blue gold (In2Au), +0.75% uniaxial strain along [110] by optB88-vdW → lowest zone-center optical phonon frequency (negative if imaginary) 106.5 1/cm
MoHf2C3 (space group C2/m, #12) by MACE-MPA-0 (machine-learned potential) → max. Γ phonon freq. (computed cell) 676.7 1/cm
Ti3NbSb2P2 (space group P3m1, #156), +3% uniaxial strain along [0001] by PET-OMat-S (machine-learned potential) (remark: without LO-TO splitting) → highest optical phonon frequency at Γ 405 1/cm
Zn2Hg3CdS6 (space group P3m1, #156) by HSE → calculated minimum direct energy gap 1.209 eV
MgCd3S2Se2 (space group R3m), at 6 GPa by GGA-PBEsol → volume per atom 23.6 Å^3/atom
IrAgS2 (space group R-3m, #166) by GGA-PBEsol (remark: doubtful: the gap is so narrow that the bands may be inverted) → harmonic mean of the directional hole effective masses 0.668 mₑ
In2ScN3 (space group P3m1, #156) by r²SCAN (remark: doubtful) → harmonic mean of the directional hole effective masses 0.728 mₑ
RhMo (space group P-6m2, #187), on the lattice of RuRh by OFR2 → average DOS within approximately ±0.2 eV of the Fermi level 0.847 states/eV per atom, Fermi-surface average of vF 5.245 10⁵ m/s
GaMgLiO3 (space group Imm2, #44) by DFT-LDA → volume per atom 8.7 Å^3/atom
AlGaCu2S2Se2 (space group C2, #5) by r²SCAN → ΔEf -0.75 eV/atom
AlInSrGe2 (space group P3m1, #156) by HSE → K0 52 GPa
PbCd2SeTe2 (space group Cm), +0.75% uniaxial strain along [010] by r²SCAN → lowest zone-center optical phonon frequency (negative if imaginary) 23.41 1/cm, mean electronic dielectric constant ε∞ 7.465, n_avg (long-wavelength limit, mean over directions) 2.732
PtZrBa2O6 (space group Fm-3m, #225) by DFT-LDA → calculated minimum direct energy gap 1.544 eV
EuSb2O4I (space group P4/mmm, #123) by GGA-PBEsol → net spin moment 0.75 μB per atom
rhombohedral TiBaO3, +2.25% uniaxial strain along [11-20] by HSE → calculated minimum direct energy gap 4.364 eV; vs observed: unstrained TiBaO3 (P4mm): smallest direct gap = 3.05 eV (298 K, optical absorption)
GaNbO4 (space group F-43m), +1.5% uniaxial strain along [110] by GGA-PBEsol (remark: without LO-TO splitting) → highest optical phonon frequency at Γ 1009 1/cm